r2SCAN gives K2MgPt2O6 (space group C2/m) a nearest neighbours (Pt–O) of 2.04 Å, a nearest neighbours (Mg–O) of 2.09 Å and a nearest neighbours (K–O) of 2.68 Å.
r2SCAN predicts that La2Co2Te (space group P6_3/mmc) has an electrons per atom (filled shells, Te 5s) of 1.6, a band centre from the Fermi level (filled shells, Te 5s) of -11.32 eV, an electrons per atom (filled shells, Te 5p) of 4.5 and a band centre from the Fermi level (filled shells, Te 5p) of -2.96 eV.
r2SCAN gives ScPuO3 (space group Pnma) a net magnetic moment of 1.00 μB/atom.
r2SCAN predicts that BaMn3Ge2 (space group P63/mmc) has a colour CIELAB (L*) of 69, a colour CIELAB (a*) of -5, a colour CIELAB (b*) of 3 and a colour CIELAB (C*) of 6.